{"formula": "gallium mononitride (GaN)", "case": "In–Zn complex (InGa–ZnGa), charge 0, spin 1/2, about Cs symmetry, nucleus: Ga with 4 N at 1.91 to 1.95 Å, 3.8 Å from the atom with the most spin, mean of 2 alike", "xc": "PBEsol on HSE06 geometries", "remark": "the isotropic part lacks core polarization", "isotropic hyperfine parameter a(⁶⁹Ga) [MHz]": -22.0, "⁶⁹Ga anisotropic hyperfine parameter b (A∥ = a + 2b) [MHz]": -0.99}
{"formula": "Ni(111) (clean surface)", "case": "ordered monolayer of the phosphonic acid C11H23O3P (R-PO(OH)2 → RPO3H* + ½ H2, R = undec-10-enyl), 3.21 molecules per nm², 1 per cell", "xc": "rev-vdW-DF2", "remark": "this kind of calculation missed its lab check", "SAM thickness (uncoated surface's top atom to molecules' top atom, H atoms excluded) [Å]": 10.7}
{"formula": "a single Sn adatom on Ru(0001), with a full layer of H in fcc hollows", "xc": "rev-vdW-DF2", "remark": "the same calculation in r2SCAN+rVV10 missed its lab check on metal adatoms", "adatom adsorption energy E_ads (gas-phase atom as zero, negative if bound) [eV]": -3.491}
{"formula": "Si₀.₅Ge₀.₅(100)-2×1 with one F saturating the dangling bond of each dimer atom", "case": "etch step H(g) → H (on the site's neighbour Si), with the surface's Si-Si parted (the first reaction of H• near the Si-Si back bond of (*Ge)(*GeF)(*Si)SiF), near the site: one Si that starts bonded to Si at 2.35, Si at 2.36, Si at 2.37 and Ge at 2.40 Å, 1.22 nm² cell", "xc": "r2SCAN+rVV10", "remark": "one random arrangement of the alloy", "out-of-plane dipole change per cell with the reaction products still adsorbed (relative to the surface before reaction, positive outwards) [e Å]": -0.06}
{"formula": "anatase titanium(IV) oxide", "case": "Pdᵢ diffusion, path: the lowest for long-range travel, charge +2", "xc": "HSE06", "remark": "not checked against measurements", "Em [eV]": 1.46, "migration volume (positive if pressure raises the barrier) [Å^3]": 3.4, "strain derivative of the migration barrier for biaxial strain in the (001) plane (tensile positive) [meV/%]": 8, "minimum strain derivative of the migration barrier over orientations, uniaxial stress along [100] (tensile strain positive) [meV/%]": -79, "maximum strain derivative of the migration barrier over orientations, uniaxial stress along [100] (tensile strain positive) [meV/%]": 85}
{"formula": "(Mg, Ge) co-doped layered hexagonal AlN with 16.7% Mg and 16.7% Ge on the cation sites, layers held flat", "case": "stress-free, one quasi-random Al32Mg8Ge8N48 cell", "xc": "r2SCAN+rVV10", "remark": "not checked against measurements", "E − Ewz [meV per formula unit]": 250.5}
{"formula": "Si vacancy with added 2 H near the interface of nitrided SiO2 on 4H-SiC(11-20)", "case": "2.2 Å into the 4H-SiC from interface 1", "xc": "HSE06", "remark": "one site in one model; shallow levels aren't counted; the defect moves or rebonds away from this site; includes a wider rearrangement of the stack; a broken-symmetry spin state", "equilibrium defect charge at EF − EV = 0, referenced to the 4H-SiC valence band [e]": 2, "q(EF = EC), 4H-SiC [e]": -2}
{"formula": "vacant Si site near the boundary between Si₃N₄ and a Si(111) substrate", "case": "0.7 Å into the Si from interface 1, at a site bonded to 1 N + 3 Si", "xc": "HISS", "remark": "one site in one model; a nearby site is lower; a lower state of another sort isn't counted; the defect moves or rebonds away from this site; includes a wider rearrangement of the stack; the same calculation in HSE06 missed its lab check", "U_eff (q = +1) [eV]": 0.21, "U_eff (q = 0) [eV]": 0.23}